| Crystal | Space group | System | Theory | Remark | Result |
|---|---|---|---|---|---|
| RuAl (ruthenium aluminide) | No. 221 | (110)[001] shear at a constant hydrostatic pressure of 8 GPa, other stress components relaxed, stress and strain relative to the hydrostatic state | r2SCAN | run without spin, though a magnetic state lies lower at the highest stress | τ$_{true}$ at shear strain γ = 1.4% 2.08 GPa; τ$_{true}$ at shear strain γ = 3.5% 5.16 GPa; τ$_{true}$ at shear strain γ = 7% 10.0 GPa; τ$_{true}$ at shear strain γ = 10.5% 14.3 GPa; τ$_{true}$ at shear strain γ = 14% 17.6 GPa; τ$_{true}$ at shear strain γ = 17.5% 19.9 GPa |
| Si | Fd-3m | in shear on (001) along [100], other stresses relaxed | RPBE | - | τ$_{true}$ at shear strain γ = 21% 12.4 GPa |